We ran r²SCAN+rVV10 on CoCp2 adsorbed on amorphous HfO2 with 6.7 OH per nm² (coverage 0.84 per nm², intact) (remark: not checked against measurements; one small patch, and a learned potential made the glass) and found that its E_ads (negative for stable adsorption) is -1.03 eV.

When Sb(NMe2)3 adsorbed on α-cristobalite SiO2(101) with 4.9 single silanols per nm² (coverage 0.61 per nm², intact) is calculated with ωB97M-V//r²SCAN+rVV10 (remark: the same calculation in r2SCAN+rVV10 missed its lab check; at best metastable, as a reacted form is lower in r2SCAN+rVV10), the E_ads (negative for stable adsorption) is -1.08 eV.

When Si2H6 adsorbed on the Mo(110) surface precovered with 7.1 × 10^14 F atoms/cm² (1.12 nm² surface supercell) is calculated with r²SCAN+rVV10//rev-vdW-DF2 (remark: the same calculation in rev-vdW-DF2 missed its lab check on clean surfaces; the layer rearranges into a higher form than its reference, and a lower one may exist; an adsorbate has partly split; an adsorbed state may be short-lived; it may split as it lands), the adsorption energy (negative values indicate binding) is -3.09 eV.

When HCOOH adsorbed on the (0001) face of β-Si3N4 carrying 6.0 × 10¹⁴ cm⁻² OH and 6.0 × 10¹⁴ cm⁻² NH (molecularly adsorbed at 0.67 per nm²) is calculated with ωB97M-V//r²SCAN+rVV10 (remark: not checked against measurements; the surface is metastable, as it has a lower form), the E_ads (negative for stable adsorption) is -0.71 eV.

When HNMe2 adsorbed on bare GaAs(110) (coverage 0.74 per nm², intact) is calculated with RPBE-D3//r²SCAN+rVV10 (remark: the same calculation in r2SCAN+rVV10 missed its lab check), the E_ads (negative for stable adsorption) is -1.24 eV.

We ran HSE06-D3//r²SCAN+rVV10 on Si(100)-(2×1) with one NH2 and one H on each dimer (NH2 all on the same side of the row) and adsorbed AlCl3 (molecularly adsorbed at 0.85 per nm²) (remark: not checked against measurements; counts from the monomer, though the vapour can be largely dimers) and found that its E_ads (negative for stable adsorption) is -2.24 eV.

We ran rev-vdW-DF2 on NH3 adsorbed on the Ir (211) facet (remark: this method missed its lab check) and found that its adsorption energy (negative values indicate binding) is -1.46 eV.

When HNMe2 adsorbed on bare NiSi(010), in the setting Pnma, whose b is the shortest axis (molecularly adsorbed at 0.89 per nm²) is calculated with rev-vdW-DF2 (remark: not checked against measurements; may include a relaxation of the slab itself; the thin slab distorts; the surface is metastable, as it has a lower form), the E_ads (negative for stable adsorption) is -1.56 eV.

When pyrrole adsorbed on bare α-Al2O3(0001) (molecularly adsorbed at 0.73 per nm²) is calculated with ωB97M-V//r²SCAN+rVV10, the E_ads (negative for stable adsorption) is -1.42 eV.

We ran RPA@PBEsol//r²SCAN+rVV10 on TiCl4 adsorbed on bare cubic TaN(100), distorted (coverage 0.65 per nm², intact) (remark: not checked against measurements; the thin slab distorts; the surface is metastable, as it has a lower form) and found that its E_ads (negative for stable adsorption) is -5.18 eV.

We ran r²SCAN+rVV10 on InMe3 adsorbed on fluorinated wurtzite ZnO(10-10), with 11.9 F per nm² (molecularly adsorbed at 0.75 per nm²) (remark: not checked against measurements; partly dissociated, with a bond stretched by over 18%; the surface is metastable, as it has a lower form; at best metastable, as a reacted form is lower in r2SCAN+rVV10; a bond of the surface opens) and found that its E_ads (negative for stable adsorption) is -1.47 eV.

We ran RPBE//rev-vdW-DF2 on RuOF adsorbed on the Ru(0001) surface precovered with 23.6 × 10^14 B atoms/cm² (1.02 nm² surface supercell) (remark: the same calculation in rev-vdW-DF2 missed its lab check on clean surfaces; a pose with a barely broken bond is lower; an adsorbed state may be short-lived; the layer has a lower arrangement that the search missed; the search may have missed a lower arrangement of the layer) and found that its adsorption energy (negative values indicate binding) is -5.36 eV and its adsorption energy difference from the bare surface (positive if weaker) is -1.42 eV.

When cyclo[C(CHCH3)CHCHCHCH] adsorbed on Al-terminated RuAl(100) precovered with 7.4 Al per nm² (1.07 nm² surface supercell) is calculated with optB88-vdW//rev-vdW-DF2 (remark: the same calculation in rev-vdW-DF2 missed its lab check on clean surfaces; an adsorbed state may be short-lived), the adsorption energy (negative values indicate binding) is -2.05 eV and the adsorption energy difference from the bare surface (positive if weaker) is 0.63 eV.

When Cr(CO)6 on the hydroxylated (001) facet of anatase-phase TiO2 carrying 4.7 terminal OH groups per nm² (molecularly adsorbed at 0.78 per nm²) is calculated with r²SCAN+rVV10 (remark: not checked against measurements; the real surface's reconstruction is left out), the E_ads (negative for stable adsorption) is -0.55 eV.

We ran rev-vdW-DF2 on Si-terminated hexagonal MoSi2(10-11) with adsorbed MoO2Cl2 (remark: this method missed its lab check) and found that its adsorption energy (negative values indicate binding) is -3.31 eV and its formation energy relative to Mo(s), HCl(g), H2O(g) and H2(g) is -3.82 eV.

When Ni(100) with adsorbed NH3 and no other surface species or termination layer (molecularly adsorbed at 1.04 per nm²) is calculated with r²SCAN+rVV10 (remark: this method missed its lab check), the E_ads (negative for stable adsorption) is -1.27 eV.

We ran r²SCAN+rVV10 on tricarbonyl(2,3-dimethylbutadiene)ruthenium adsorbed on bare TiN(100) (coverage 0.86 per nm², intact) (remark: this method missed its lab check) and found that its E_ads (negative for stable adsorption) is -1.79 eV.

We ran rev-vdW-DF2//r²SCAN+rVV10 on adsorbed TiCl4 on rutile GeO2(110) after fluorination to 5.6 terminal plus 5.6 bridging F per nm² (molecularly adsorbed at 0.93 per nm²) (remark: not checked against measurements; depends on the slab's thickness) and found that its E_ads (negative for stable adsorption) is -0.30 eV.

We ran rev-vdW-DF2 on HI* on Si-terminated IrSi(011) (setting with b < a < c) (remark: this method missed its lab check; some starts fell apart, so it may be short-lived) and found that its adsorption energy (negative values indicate binding) is -0.43 eV.

We ran rev-vdW-DF2//r²SCAN+rVV10 on GaMe3 adsorbed on a free monolayer of WS2 (coverage 0.72 per nm², intact) (remark: not checked against measurements) and found that its E_ads (negative for stable adsorption) is -0.46 eV.